Simulation summary

compound & space group & functional & result \\
\hline
Cu$_{2}$GePd$_{8}$ & C2/m, no. 12 & DFT-r2SCAN & mean atoms-in-molecules (AIM) charge on Pd -0.14 e; mean atoms-in-molecules (AIM) charge on Cu 0.27 e; mean atoms-in-molecules (AIM) charge on Ge 0.55 e \\
Cl$_{8}$Co$_{2}$KRh & R$\bar{3}$, no. 148 & r2SCAN+U+rVV10 & magnetisation μ$_{0M}$ 0.25 T \\
B$_{10}$CaGd$_{2}$O$_{19}$ & C2, no. 5 & DFT-r2SCAN & computed minimum direct energy gap 4.35 eV \\
P$_{3}$Pd$_{6}$Sr$_{2}$ & P$\bar{6}$2m, no. 189 & DFT-r2SCAN & lightness in the CIE L*a*b* color space 76; color coordinate a* 0.00; CIELAB yellow-blue coordinate b* 0.00; CIELAB chroma C* 0.00 \\
K$_{2}$NaO$_{4}$P & I$\bar{4}$, no. 82 & DFT-r2SCAN & atomic volume 15.4 Å^3/atom \\
InS$_{6}$Ta$_{3}$ & P6$_{3}$/mcm, no. 193 & DFT-r2SCAN & mean atoms-in-molecules (AIM) charge on In 0.81 e; mean atoms-in-molecules (AIM) charge on Ta 1.79 e; mean atoms-in-molecules (AIM) charge on S -1.03 e \\
IrLa$_{4}$PS$_{2}$ & P2/m, no. 10 & r2SCAN+rVV10 & free-carrier plasma frequency 2.33 eV; r.m.s. Fermi speed 2.65 ×10⁵ m/s; product of electrical resistivity ρ and carrier mean free path λ 26.1 ×10⁻¹⁶ Ω m²; minimum plasma frequency 1.93 eV; ω$_{p}$,max 2.83 eV; product of bulk resistivity and mean free path (ρ$_{0λ}$) along the optimal axis 18.8 ×10⁻¹⁶ Ω m² \\
Fr2PaOCl5 & I4mm & r2SCAN+rVV10 & ΔH$_{f}$ -2.53 eV/atom \\
Sc8As4S3 & C2/m & DFT-r2SCAN & 46 component of the elastic stiffness tensor in Voigt notation 0.3 GPa \\
tripotassium vanadate (K$_{3}$VO$_{4}$) & I$\bar{4}$2m, no. 121 & DFT-r2SCAN & effective mass of conduction electrons within the a–b plane 1.6 m_e; m$_{e}$*[001] 1.7 m_e \\
Mg$_{3}$Rb$_{2}$S$_{4}$ & Ibam, no. 72 & DFT-HSE06 & computed E$_{g}$ 4.31 eV \\
Ir$_{9}$Sc$_{2}$Zr & P4/mmm, no. 123 & DFT-r2SCAN & Fermi-level density of states g(E$_{F}$) in the presence of SOC 1.03 per eV per atom; cohesive energy including spin-orbit coupling 6.62 eV/atom \\